DFT results

α-quartz silicon dioxide, fluorine-fluorine pair (F(O)–F(O)), net charge 0 e by r2SCAN meta-GGA (remark: such values missed their lab check) -> initial-state ΔE_B(O 1s) w.r.t. perfect crystal (one atom at r = 3.9 Å from defect center, higher-valued of 2 site types at this r) 0.00 eV, initial-state shift in O 1s core-electron binding energy (ΔCEBE) from its perfect-crystal value, for a single atom 4.0 Å from the defect center 0.20 eV, initial-state shift in O 1s core-electron binding energy (ΔCEBE) from its perfect-crystal value, for a single atom 4.2 Å from the defect center 0.07 eV, initial-state shift in O 1s core-electron binding energy (ΔCEBE) from its perfect-crystal value, for a single atom 4.3 Å from the defect center -0.12 eV